DFT results

Q: What does CCSD(T)//ωB97X-D3(BJ) give for the gas-phase electron-impact dissociative ionization TaO2Cl + e⁻ → O⁺ + TaOCl + 2e⁻ (remark: not checked against measurements; a ground state's spin is unsure; lacks the spin-orbit correction)?
A: The thermochemical threshold energy at 0 K is 20.50 eV.

Q: What does CCSD(T)//ωB97X-D3(BJ) give for the gas-phase dissociative electron attachment e⁻ + C6H5F → Ph⁻ + F (parent molecule: fluorobenzene) (remark: not checked against measurements)?
A: The thermochemical threshold energy at 0 K is 4.29 eV.

Task: estimate the r²SCAN-D4//ωB97X-D3(BJ) result for the gas-phase dissociative electron attachment e⁻ + BCl2(OSiH3) → BCl2⁻ + SiH3O (remark: not checked against measurements).
Answer: thermochemical threshold energy at 0 K 4.96 eV

Task: estimate the PBE0-D3(BJ)//ωB97X-D3(BJ) result for dissociative electron ionisation of isolated WO2(NH2)2 (products: WO2(NH2), NH2⁺, 2 e⁻) (remark: not checked against measurements).
Answer: thermochemical threshold energy at 0 K 15.37 eV

Task: estimate the ωB97M-V//ωB97X-D3(BJ) result for the Mn(CO)3⁺ + OH⁻ channel in the electron-impact ion-pair dissociation of gas-phase Mn(OH)(CO)3 (remark: not checked against measurements).
Answer: thermochemical threshold energy at 0 K 8.71 eV

Q: What does PBE0-D3(BJ)//ωB97X-D3(BJ) give for the gas-phase dissociative ionization e⁻ + AlMe2(iBu) → AlMe2 + iBu⁺ (rearranged) + 2 e⁻ (remark: not checked against measurements)?
A: The thermochemical threshold energy at 0 K is 9.62 eV.

Task: estimate the B2GP-PLYP-D3(BJ)//ωB97X-D3(BJ) result for the ionizing electron–IrF(CO)3 collision in the gas phase that yields the IrF(CO)2 cation, a neutral CO fragment and 2 free electrons (remark: not checked against measurements).
Answer: thermochemical threshold energy at 0 K 11.30 eV

Task: estimate the B2GP-PLYP-D3(BJ)//ωB97X-D3(BJ) result for the gas-phase ion-pair formation e⁻ + InH3(AsH3) → InH3⁻ + AsH3⁺ + e⁻ (remark: not checked against measurements).
Answer: thermochemical threshold energy at 0 K 9.56 eV

Q: What does PBE0-D3(BJ)//ωB97X-D3(BJ) give for the gas-phase dissociative ionization e⁻ + Mo(iPrCp)2H2 → Mo(iPrCp)2H + H⁺ + 2 e⁻ (remark: not checked against measurements)?
A: The thermochemical threshold energy at 0 K is 16.34 eV.

Task: estimate the r²SCAN-D4//ωB97X-D3(BJ) result for the gas-phase dissociative ionization e⁻ + GeMe3(vinyl) → GeMe3⁺ + C2H3 + 2 e⁻ (remark: not checked against measurements).
Answer: thermochemical threshold energy at 0 K 9.86 eV

Task: estimate the PBE0-D3(BJ)//ωB97X-D3(BJ) result for the electron-induced dipolar dissociation of gaseous ICl3 into Cl⁻ and ICl2⁺ (remark: not checked against measurements).
Answer: thermochemical threshold energy at 0 K 7.14 eV

Task: estimate the r²SCAN-D4//ωB97X-D3(BJ) result for the gas-phase dissociative electron attachment e⁻ + CNMe → CN + CH3⁻ (parent molecule: methyl isocyanide) (remark: not checked against measurements).
Answer: thermochemical threshold energy at 0 K 4.14 eV

Task: estimate the PBE0-D3(BJ)//ωB97X-D3(BJ) result for the gas-phase electron-impact dissociative ionization NbH2 + e⁻ → H⁺ + NbH + 2e⁻ (remark: not checked against measurements).
Answer: thermochemical threshold energy at 0 K 16.21 eV

Task: estimate the r²SCAN-D4//ωB97X-D3(BJ) result for dissociative electron attachment to gas-phase SO2(OH) yielding O⁻ and SO(OH) (remark: not checked against measurements).
Answer: thermochemical threshold energy at 0 K 2.53 eV

Task: estimate the B2GP-PLYP-D3(BJ)//ωB97X-D3(BJ) result for the reaction GaF2Br(g) + e⁻ → GaFBr⁻(g) + F(g) (remark: not checked against measurements).
Answer: thermochemical threshold energy at 0 K 2.14 eV

Task: estimate the r²SCAN-D4//ωB97X-D3(BJ) result for the gas-phase dissociative electron attachment e⁻ + CuHCl → CuH + Cl⁻ (remark: not checked against measurements).
Answer: thermochemical threshold energy at 0 K -0.90 eV

Task: estimate the r²SCAN-D4//ωB97X-D3(BJ) result for the gas-phase dissociative electron attachment e⁻ + GaH2(OMe) → GaH(OMe)⁻ + H (remark: not checked against measurements).
Answer: thermochemical threshold energy at 0 K 1.82 eV

Task: estimate the PBE0-D3(BJ)//ωB97X-D3(BJ) result for the gas-phase ion-pair formation e⁻ + SiMe2(OEt) → SiMe2⁻ + OEt⁺ (rearranged) + e⁻ (remark: not checked against measurements).
Answer: thermochemical threshold energy at 0 K 9.58 eV

Task: estimate the PBE0-D3(BJ)//ωB97X-D3(BJ) result for the W(CO)3(N2)⁻ + CO⁺ ion-pair channel of gas-phase W(CO)4(N2) under electron impact (remark: not checked against measurements).
Answer: thermochemical threshold energy at 0 K 14.10 eV

Q: What does PBE0-D3(BJ)//ωB97X-D3(BJ) give for the electron-induced dipolar dissociation of gaseous VO2 into O⁻ and VO⁺ (remark: not checked against measurements)?
A: The thermochemical threshold energy at 0 K is 11.26 eV.

Q: What does PBE0-D3(BJ)//ωB97X-D3(BJ) give for the gas-phase dissociative electron attachment e⁻ + RuCpEt(CO) → RuEt(CO)⁻ + Cp (remark: not checked against measurements; a ground state's spin is unsure)?
A: The thermochemical threshold energy at 0 K is 3.25 eV.

Task: estimate the B2GP-PLYP-D3(BJ)//ωB97X-D3(BJ) result for the gas-phase dissociative electron attachment e⁻ + SeMe(NCO) → SeMe⁻ + NCO (remark: not checked against measurements).
Answer: thermochemical threshold energy at 0 K 1.03 eV

Q: What does B2GP-PLYP-D3(BJ)//ωB97X-D3(BJ) give for the gas-phase ion-pair formation e⁻ + MoMe(CO)2 → Mo(CO)2⁺ + CH3⁻ + e⁻ (remark: not checked against measurements)?
A: The thermochemical threshold energy at 0 K is 9.74 eV.

Q: What does B2GP-PLYP-D3(BJ)//ωB97X-D3(BJ) give for the gas-phase electron–CClBr3 collision process yielding the CBr3⁺ fragment ion, a neutral Cl atom and 2 free electrons (remark: this method's mean absolute error is over its lab check's limit)?
A: The thermochemical threshold energy at 0 K is 10.58 eV.